DFT results

When Y substituting for Si in 4H-carborundum (P6_3mc) (4H phase, silicon k position, q = -1, 1×10²⁶ defects/m³, orientation-averaged, no scattering by free electrons or holes) is calculated with PBEsol (partly with r²SCAN force constants) + T-matrix and Boltzmann transport (remark: the same calculation in r2SCAN missed its lab check on dopants that give free carriers; the defect's scattering is probably a little low; from a small supercell, whose images affect the defect strongly), the lattice thermal conductivity at 300 K (free paths limited by boundaries to 20 nm) is 24.8 W/(m K), the lattice thermal conductivity at 300 K (free paths limited by boundaries to 100 nm) is 51.6 W/(m K) and the lattice thermal conductivity at 300 K (free paths limited by boundaries to 1000 nm) is 80.6 W/(m K).

We ran r²SCAN + T-matrix and Boltzmann transport on a vacant As lattice site in cubic boron monoarsenide (+1 charge state, excluding phonon scattering by free carriers) (remark: this method missed its lab check on dopants that give free carriers; rough, as it's largely extrapolated to long waves; a lower structure may have been missed; this charge state may not be the stable one) and found that its lattice thermal conductivity at 300 K (1e21 defects/cm³) is 32.3 W/(m K).

We ran HSE06 (partly with r²SCAN force constants) + T-matrix and Boltzmann transport on interstitial B in wurtzite aluminium nitride (P6_3mc) (charge state +3, free-carrier scattering neglected, directionally averaged) (remark: the same calculation in r2SCAN missed its lab check on dopants that give free carriers; the defect's scattering is probably a little low; from a small supercell, whose images affect the defect strongly) and found that its lattice thermal conductivity at 300 K (1e17 defects/cm³) is 339 W/(m K), its lattice thermal conductivity at 300 K (1e18 defects/cm³) is 329 W/(m K), its lattice thermal conductivity at 300 K (1e19 defects/cm³) is 266 W/(m K), its lattice thermal conductivity at 300 K (1e20 defects/cm³) is 132 W/(m K) and its lattice thermal conductivity at 300 K (1e21 defects/cm³) is 48.3 W/(m K).

When interstitial Na in zinc blende gallium monoarsenide (F-43m) (+1 charge state, excluding phonon scattering by free carriers) is calculated with r²SCAN + T-matrix and Boltzmann transport (remark: this method missed its lab check on dopants that give free carriers; the defect's scattering is probably a little low), the lattice thermal conductivity at 300 K (1e17 defects/cm³) is 42.5 W/(m K), the lattice thermal conductivity at 300 K (1e18 defects/cm³) is 42.4 W/(m K), the lattice thermal conductivity at 300 K (1e19 defects/cm³) is 40.7 W/(m K), the lattice thermal conductivity at 300 K (1e20 defects/cm³) is 31.9 W/(m K) and the lattice thermal conductivity at 300 K (1e21 defects/cm³) is 17.2 W/(m K).

We ran PBEsol (partly with r²SCAN force constants) + T-matrix and Boltzmann transport on Se substituting for O in monoclinic gallium sesquioxide (3-fold O site with 2 octahedral Ga neighbors, q = 0, orientational average) (remark: the same calculation in r2SCAN missed its lab check) and found that its lattice thermal conductivity at 300 K (1e17 defects/cm³) is 17.0 W/(m K), its lattice thermal conductivity at 300 K (1e18 defects/cm³) is 16.9 W/(m K), its lattice thermal conductivity at 300 K (1e19 defects/cm³) is 16.7 W/(m K), its lattice thermal conductivity at 300 K (1e20 defects/cm³) is 14.8 W/(m K) and its lattice thermal conductivity at 300 K (1e21 defects/cm³) is 9.39 W/(m K).

We ran PBEsol (partly with r²SCAN force constants) + T-matrix and Boltzmann transport on Sn substituting for In in zinc blende indium monophosphide (F-43m) (+1 charge state, excluding phonon scattering by free carriers) (remark: the same calculation in r2SCAN missed its lab check on dopants that give free carriers; the defect's scattering is probably a little low) and found that its lattice thermal conductivity at 300 K (1e17 defects/cm³) is 51.1 W/(m K), its lattice thermal conductivity at 300 K (1e18 defects/cm³) is 51.0 W/(m K), its lattice thermal conductivity at 300 K (1e19 defects/cm³) is 49.9 W/(m K), its lattice thermal conductivity at 300 K (1e20 defects/cm³) is 42.2 W/(m K) and its lattice thermal conductivity at 300 K (1e21 defects/cm³) is 24.6 W/(m K).

When a substitutional Ca atom in C (carbon) (Fd-3m) (q = -1, 1 unpaired spin, without phonon-carrier scattering) is calculated with r²SCAN + T-matrix and Boltzmann transport (remark: this method missed its lab check on dopants that give free carriers; leaves out scattering by the defect's spin or reorientation), the lattice thermal conductivity at 300 K (1e17 defects/cm³) is 2320 W/(m K), the lattice thermal conductivity at 300 K (1e18 defects/cm³) is 2140 W/(m K), the lattice thermal conductivity at 300 K (1e19 defects/cm³) is 1410 W/(m K) and the lattice thermal conductivity at 300 K (1e20 defects/cm³) is 455 W/(m K).

When V on Hf's site in monoclinic HfO2 (P21/c) (charge +1, no free-carrier scattering, 1e20 defects/cm³, axes a < b < c) is calculated with r²SCAN + T-matrix and Boltzmann transport (remark: this method missed its lab check on dopants that give free carriers; the defect's scattering is probably a little low; the host's anharmonic force constants fit less well than usual), the lattice thermal conductivity at 300 K (along a) is 11.0 W/(m K), the lattice thermal conductivity at 300 K (along b) is 12.0 W/(m K) and the lattice thermal conductivity at 300 K (perpendicular to a and b) is 9.43 W/(m K).